YPd5Al4 (P4/mmm) (+1.5% uniaxial strain along [100]) was studied in HISS (remark: doubtful: differences from other cells or methods may come from unequal k-meshes, smearings or other settings), where its strain energy per atom equals 0.491 meV/atom and its uniaxial stress (tension positive) equals 0.545 GPa.

Within PET-OMat-S (machine-learned potential), Tl2SbBi (F-43m) is found to have a maximum zone-centre phonon frequency ω_max of the modelled cell of 125.0 cm⁻¹ and an energy relative to the P-4m2 ordering of 1.148 meV/atom.

lanthanum gold nitride (La3AuN3) (P4/mmm) was studied in PBEsol, where its DOS within ~0.2 eV of EF equals 0.265 states/eV per atom, its modulus of rigidity (Hill average) equals 66.99 GPa, its Young's modulus (Voigt–Reuss–Hill average) equals 171.4 GPa, its C11 equals 201.0 GPa, its C12 equals 91.47 GPa and its C13 equals 71.78 GPa.

Within r²SCAN, intermetallic Ni2AgCuAl6 (P3m1) (under +3% shear between [0001] and [11-20]) is found to have a DOS within ~0.2 eV of EF of 0.192 states/eV per atom, a strain energy per atom of 3.252 meV/atom and a stress in shear of 2.416 GPa.

Within r²SCAN, rubidium tin telluride (RbSnTe2) (I4/mcm) is found to have a cell volume per atom of 37.7 Å³ per atom.

Within PBEsol, intermetallic Ni4Cu3 (I4/mmm) (cell parameters taken from Zn4Cu3) is found to have a net magnetization of 0.27 μB/atom.

Within PBEsol, ZnTiO3 (zinc metatitanate) (Pnma) (cell parameters taken from CdTiO3) (remark: doubtful) is found to have an effective mass of electrons of 1.00 m₀.

Ti4GaC3 MAX phase was studied in r²SCAN, where its formation energy per atom equals -0.99 eV atom⁻¹.

Within SevenNet-l3i5+D3(BJ) (machine-learned potential), yttrium indium nitride (YInN2) (C2/m) (remark: without LO-TO splitting) is found to have a top zone-centre optical mode of 541 cm⁻¹.

intermetallic Co2Sn3 (C2/m) was studied in PET-OMat-S (machine-learned potential), where its bulk modulus B equals 88 GPa.

VMoS2Se2 (R3m) ((0001) biaxial strain, ε = -2.4%) was studied in rev-vdW-DF2, where its net magnetization equals 0.12 μB/atom.

Within PBEsol, intermetallic VNi7 (P-6m2) is found to have a bulk modulus B of 238 GPa.

cesium potassium vanadium iodide (Cs2KVI6) (Fm-3m) was studied in LDA, where its net magnetization equals 0.20 μB/atom.

intermetallic Os2Fe4GaSn (Amm2) ((010) biaxial strain, ε = -2.4%) was studied in PBEsol, where its net magnetization equals 1.15 μB/atom.

Within LDA, intermetallic VCrFe (P4/nmm) is found to have a cell volume per atom of 11.1 Å³ per atom.

Within r²SCAN, strontium lead copper oxide (SrPbCu4O6) (C2/m) (-3% uniaxial strain parallel to [100]) is found to have an a of 7.606 angstrom, a lattice parameter b of 7.175 angstrom, a lattice constant c of 6.174 angstrom, a calculated density of 6.685 g/cc, a nearest-neighbor distance averaged over all atoms of 2.026 angstrom and a distance from strontium to the closest atom in its first coordination shell of 2.614 angstrom.

Co3Ni7 (Amm2) (-1% uniaxial strain along [100]) was studied in rMS-RPBEl, where its net magnetization equals 1.01 μB/atom.

Mg4MnSe4Te (I-4) was studied in PBEsol, where its highest spin moment of any atom equals 4.223 μB, its magnetocrystalline anisotropy energy E_MCA (positive favors an easy axis) equals -0.001 meV/atom, its MAE per unit volume (positive for easy-axis anisotropy) equals -0.005 MJ/m³ and its orbital magnetic moment μL of the most magnetic species equals 0.013 μB.

Within GAM, Ba4Ni (Fdd2) is found to have a formation energy per atom of 0.14 eV atom⁻¹.

BaHf4O9 (Pmmn) was studied in evGW0@r²SCAN, where its theoretical band gap equals 6.18 eV.

Ca3Sc3Sn2TaO14 (P321) was studied in Hartree-Fock, where its theoretical band gap equals 12.90 eV.

C5H12N2S (P21/c) was studied in r²SCAN+D3(BJ), where its softest optical mode frequency at q = 0 (negative if unstable) equals 37.19 cm⁻¹.

D019 Fe3Ga (parallel (FM) spin order) was studied in WC, where its net magnetization equals 1.55 μB/atom.

Within rev-vdW-DF2, MoW2S4Se2 (P-3m1) is found to have a cell volume per atom of 18.6 Å³ per atom.

Within rev-vdW-DF2, SnGeSe2 (Pmn2_1) (+1% strain along the [100] axis, no transverse cell relaxation) is found to have a harmonic mean of the directional hole effective masses of 0.233 m₀, a strain energy per atom of 0.519 meV/atom and a uniaxial stress (tension positive) of 0.730 GPa.

TiVO4 (P-421m) was studied in r²SCAN, where its DOS within ~0.4 eV of EF equals 0.348 states/eV per atom, its spin polarization near EF equals 99.61 % and its highest spin moment of any atom equals 1.023 μB.

intermetallic LaAgIn5 (P4/mmm) was studied in r²SCAN, where its formation energy per atom equals -0.36 eV atom⁻¹.

C6F6 (P21/c) was studied in HSE06+D3(BJ), where its effective mass of electrons equals 0.66 m₀.

Within BLYP, NaCuS (P63/mmc) is found to have an effective mass of electrons of 0.15 m₀.

intermetallic VCuGa2 (P4/mmm) was studied in LDA (remark: doubtful: it includes the strain energy of another functional's geometry), where its formation energy per atom equals -0.22 eV atom⁻¹.

Within r²SCAN+D3(BJ), Al3B3N5Sb (Cm) is found to have an a of 14.99 angstrom, a lattice parameter b of 2.853 angstrom, a lattice constant c of 10.61 angstrom, a calculated density of 2.896 g/cc, a nearest-neighbor distance averaged over all atoms of 1.645 angstrom and a conventional-cell β of 129.5 °.

Within PBEsol, lanthanum thallium selenide (LaTlSe2) (R-3m) is found to have a Debye temperature from elastic wave velocities of 186.5 K.